formula; symmetry; system; method; result
Cd₅STe₄; I4̄; under +2.25% shear between [001] and [110]; AM05; "energy difference ΔE with respect to the unstrained lattice 1.027 meV atom⁻¹; shear stress 0.454 GPa"
C54-titanium disilicide; -; +1.2% strain applied along the [001] axis; PET-OMat-S (machine-learned potential); "energy difference ΔE with respect to the unstrained lattice 2.234 meV atom⁻¹; uniaxial stress (+ tensile, − compressive) 4.018 GPa"
open-framework Si (Si24); Cmcm; +3.38% shear strain between [010] and [001]; SevenNet-0 (machine-learned potential); "energy difference ΔE with respect to the unstrained lattice 1.688 meV atom⁻¹; shear stress 0.726 GPa"
W2Se3Te; P3m1; +1.5% biaxial strain in the (0001) plane; rVV10; "energy difference ΔE with respect to the unstrained lattice 5.762 meV atom⁻¹; average in-plane stress (tensile positive) 2.663 GPa"
MgHgS₂; P4̄m2; -2% strain applied along the [100] axis; DFT-r2SCAN; "energy difference ΔE with respect to the unstrained lattice 1.583 meV atom⁻¹; uniaxial stress (+ tensile, − compressive) -1.027 GPa"
AlBN₂; Pc; +1.5% strain applied along the [001] axis; r2SCAN+rVV10; "energy difference ΔE with respect to the unstrained lattice 3.205 meV atom⁻¹; uniaxial stress (+ tensile, − compressive) 7.969 GPa"
cubic aluminum arsenide; -; +1.5% equibiaxial strain in (110), other strain components zero; TM; "energy difference ΔE with respect to the unstrained lattice 5.699 meV atom⁻¹; average in-plane stress (tensile positive) 2.620 GPa"
rutile stannic oxide; -; +3.6% equibiaxial strain in (110), other strain components zero; PET-OMAD-S (machine-learned potential); "energy difference ΔE with respect to the unstrained lattice 45.31 meV atom⁻¹; average in-plane stress (tensile positive) 15.12 GPa"